According to r2SCAN+rVV10, the (20-1) face of monoclinic Al3AsSe2S in Cm, No. 8 has a surface energy γ of 0.75 J/m2.
According to r2SCAN+rVV10, the (100) surface of Zn3Ga2Te4 in Pmm2 (remark: may be polar) has a surface energy γ of 0.53 J/m2.
According to r2SCAN+U, the (001) face of tetragonal V2ZnK2O7 in P4_2/mnm, No. 136 (remark: may be polar) has a surface energy γ of 1.30 J/m2.
According to r2SCAN meta-GGA, the (104) face of tetragonal Al3ZnPd4 in P4/mmm, No. 123 has a surface energy γ of 1.35 J/m2.
At the r2SCAN meta-GGA level, the (100) face of cubic AlIrRuTi in F-43m, No. 216 shows a surface energy γ of 3.18 J/m2.
At the r2SCAN meta-GGA level, the (10-11) face of rhombohedral Al4LiNa11F24 in R-3, No. 148 shows a surface energy γ of 0.59 J/m2.
According to r2SCAN meta-GGA, the (001) face of tetragonal Al3Os5 in P4/mmm, No. 123 has a surface energy γ of 2.08 J/m2.
At the r2SCAN meta-GGA level, the (110) face of monoclinic Al2CaGeO6 in P2_1/c, No. 14 shows a surface energy γ of 0.91 J/m2.
At the r2SCAN meta-GGA level, the (211) surface of VNiPt2 in Pmmn (no spin) shows a surface energy γ of 2.37 J/m2.
At the r2SCAN meta-GGA level, the (11-20) surface of ScHfPS2 in P3m1 shows a surface energy γ of 1.03 J/m2.
At the r2SCAN meta-GGA level, the (001) face of tetragonal Al2OsRe2 in I4/mmm, No. 139 shows a surface energy γ of 2.67 J/m2.
At the r2SCAN meta-GGA level, the (211) face of cubic Al3Sc2La3O12 in Ia-3d, No. 230 (remark: may be polar) shows a surface energy γ of 1.70 J/m2.
At the r2SCAN+rVV10 level, the (201) surface of Mg2PdO4 in Cmmm shows a surface energy γ of 1.46 J/m2.
At the r2SCAN+rVV10 level, the (100) face of monoclinic thionyl fluoride (SOF2) in P2_1/c, No. 14 shows a surface energy γ of 0.12 J/m2.
At the DFT (PBEsol) level, the (10-14) face of rhombohedral Al3Mg in R-3m, No. 166 shows a surface energy γ of 0.78 J/m2.
According to r2SCAN meta-GGA, the (110) face of tetragonal GaIn2Mg5 in I4/mcm, No. 140 has a surface energy γ of 0.61 J/m2.
According to r2SCAN+rVV10, the (101) face of monoclinic KSbP2S6 in P2_1, No. 4 has a surface energy γ of 0.29 J/m2.
According to r2SCAN meta-GGA, the (100) face of cubic Ni6CoFe in Fm-3m, No. 225 has a surface energy γ of 2.54 J/m2.
According to r2SCAN meta-GGA, the (100) surface of Pb2ZnO3 in Cmc21 has a surface energy γ of 0.06 J/m2.
At the r2SCAN meta-GGA level, the (10-12) surface of Ta2Ni3Si in P63/mmc shows a surface energy γ of 2.84 J/m2.
According to r2SCAN meta-GGA, the (201) face of monoclinic tungsten trioxide (WO3) in P2/c, No. 13 (remark: perhaps lowered by a distortion) has a surface energy γ of 0.49 J/m2.
According to r2SCAN meta-GGA, the (210) surface of Tl2HgCdO4 in P4/mmm (remark: perhaps lowered by a distortion) has a surface energy γ of 0.05 J/m2.
At the r2SCAN+rVV10 level, the (102) surface of CsHfO2F in P4/mmm shows a surface energy γ of 0.90 J/m2.
At the r2SCAN+rVV10 level, the (010) face of orthorhombic Ga5CsSb6 in Pnn2, No. 34 shows a surface energy γ of 0.25 J/m2.
According to r2SCAN+rVV10, the (211) surface of NbNOF6 in I213 (remark: perhaps lowered by a distortion) has a surface energy γ of 0.21 J/m2.
According to r2SCAN meta-GGA, the (30-31) face of hexagonal Cr9C7N2 in P-6m2, No. 187 (spin-paired calculation) has a surface energy γ of 3.57 J/m2.
At the r2SCAN meta-GGA level, the (0001) surface of WRu3 in P63/mmc shows a surface energy γ of 2.58 J/m2.
At the r2SCAN meta-GGA level, the (101) surface of AuSi2P3 in Cc shows a surface energy γ of 0.63 J/m2.
At the r2SCAN meta-GGA level, the (111) surface of PbGa4S4 in Pa-3 shows a surface energy γ of 0.54 J/m2.
At the r2SCAN+rVV10 level, the (011) surface of Cs2BeSnTe4 in Fddd shows a surface energy γ of 0.17 J/m2.
According to r2SCAN meta-GGA, the (10-14) face of rhombohedral CdGe4Si4S in R3m, No. 160 (remark: may be polar) has a surface energy γ of 1.14 J/m2.
According to r2SCAN meta-GGA, the (331) surface of Fe3Cu in Fm-3m has a surface energy γ of 2.27 J/m2.